RPBE-D3//r2SCAN+rVV10 gives dicobalt hexacarbonyl tert-butylacetylene adsorbed on bare monoclinic HfO2(-111) (coverage 0.76 per nm², reacted: 3 of its O on 1 Hf, 1 of its Co on 1 O, rearranged, and in the adsorbate 1 Co-C bond opened and 1 C-C and 2 Co-C bonds formed) (remark: not checked against measurements; other products may be lower) an E_ads for reactive adsorption from the gas phase (negative if exothermic) of -1.21 eV.

HSE06-D3//r2SCAN+rVV10 predicts that SiF4 on clean Si(100)-p(2×2) with buckled dimers (coverage 0.85 per nm², reacted: split into SiF3 (on Si) and F (on Si), 1 Si-F bond opened) (remark: the same calculation in r2SCAN+rVV10 missed its lab check; other products may be lower) has an E_ads for reactive adsorption from the gas phase (negative if exothermic) of -1.85 eV.

vdW-DF2 gives AlMe2(OiPr) adsorbed on bare Ta(110) (coverage 0.81 per nm², reacted: split into AlC5H12O (on Ta) and H (on Ta), 1 C-H bond opened) (remark: the same calculation in r2SCAN+rVV10 missed its lab check; counts from the monomer, though the vapour can be largely dimers; other products may be lower) an E_ads for reactive adsorption from the gas phase (negative if exothermic) of -2.58 eV.

r2SCAN+rVV10 predicts that HCl adsorbed on hydroxylated rutile SnO2(110), with 4.7 terminal OH and 4.7 bridging OH per nm² (coverage 0.78 per nm², reacted: split into Cl (unbound) and H (on O), 1 Cl-H bond opened) (remark: not checked against measurements; depends on the slab's thickness; other products may be lower) has an E_ads for reactive adsorption from the gas phase (negative if exothermic) of -0.81 eV.